Computed values

PBEsol run on Li6H2ClF3 in Cm finished: computed smallest direct gap = 4.662 eV
r2SCANh run on K3BiAs6Se12 in #147, +2% uniaxial strain along [1-100] finished: computed smallest direct gap = 2.172 eV
WC run on GeC (germanium carbide) in #156, at 10 GPa finished: computed smallest direct gap = 3.322 eV
DD-r2SCANH run on InAlS2Se in Cmc21 finished: computed smallest direct gap = 3.224 eV
HSE06+D3(BJ) run on CrS2 (chromium disulfide) in #42 finished: computed smallest direct gap = 1.317 eV, median energy of the optical transitions = 3.497 eV
HLE16 run on Mg2Pb3S3Se2 in Imm2, at 4 GPa finished: computed smallest direct gap = 1.573 eV
GW (G₀W₀@r2SCAN) run on C2H3AuClN in #11 finished: computed smallest direct gap = 5.958 eV
evGW0@PBEsol run on C2N2Te3 in Pnma, at 2 GPa finished: computed smallest direct gap = 2.707 eV
r2SCAN0 run on Ba2SrWO6 in #12, +2.25% biaxial strain in the (010) plane, other dimensions held finished: computed smallest direct gap = 5.407 eV
B3LYP run on Zn5HgSe3Te3 in #156, +6.75% shear strain between [11-20] and [1-100] finished: computed smallest direct gap = 1.258 eV
DD-r2SCANH run on In2PbCl2Br2 in #12, -1.2% biaxial strain in the (001) plane finished: computed smallest direct gap = 3.015 eV
rVV10 run on Al3B2As5 in #119 finished: computed smallest direct gap = 0.549 eV
LDA run on AgPbOBr in #129, at 2 GPa finished: computed smallest direct gap = 0.264 eV
WC run on Rb4HClBr2 in #10 finished: computed smallest direct gap = 3.714 eV
DD-r2SCANH run on LiAg2NbSe4 in #111 finished: computed smallest direct gap = 2.640 eV
r2SCAN0 run on C8H6BrN3O2 in #2 finished: computed smallest direct gap = 4.923 eV